DFT results

| Crystal | Space group | Case | Method | Calculated minimum direct band gap [eV] | experimental value |
|---|---|---|---|---|---|
| rhombohedral thallium arsenic selenide | R3m, No. 160 | +2.25% uniaxial strain along [1-100] | DFT (PBEsol) | 0.547 | unstrained Tl3AsSe3 (R3m): band gap = 1.3 eV |
| monoclinic Al2GaSe3 | C2/m, No. 12 | on the lattice of GaAl2Te3 | r²SCANh | 1.994 | - |
| orthorhombic Ag2BaSiSe2Te2 | Fmm2, No. 42 | +3% uniaxial strain along [001], other dimensions held | r2SCAN meta-GGA | 1.095 | - |
| CsAs4N3O6 | P6/mmm | - | GAM | 2.752 | - |